Formula & System & Method & Remark & Result \\
\hline
α-cristobalite SiO$_{2}$(101) with 4.9 Q3 silanols (single Si-OH) per nm² & reaction O-Mg(C5H5)* + O3 → O-Mg(C5H5O3)* (oxidant's insertion; following O-H* + MgCp2 → O-Mg(C5H5)* + CpH; the grafted Mg is bonded to one O and one OH of the surface), A = 1.63 nm² per surface cell & RPBE//r2SCAN+rVV10 & not checked against measurements; a barrierless path may exist; a higher saddle may lie on the way; a spin crossing wasn't calculated; its electronic state is in doubt; one determinant describes ozone poorly; other bonds change too; the saddle covers only part of the step; the saddle may be that of another motion & reverse barrier (from an intermediate) 1.11 eV; overall barrier (largest rise from any state to a later one) 0.18 eV \\
TiO$_{2}$ termination of the clean tetragonal SrTiO$_{3}$(001) surface & etch step *TiCl + HCl(g) → *TiCl-Cl + H (on 1 O) (HCl splitting its H-Cl bond; once the site has reacted with 1 HCl), surface area of 1.21 nm² per cell & ωB97M-V//r2SCAN+rVV10 & not checked against measurements; a higher saddle may lie on the way; other bonds change too; the product isn't quite the equation's; the saddle covers only a later part of the step; the saddle covers only part of the step; the saddle may be that of another motion & reverse barrier 1.24 eV \\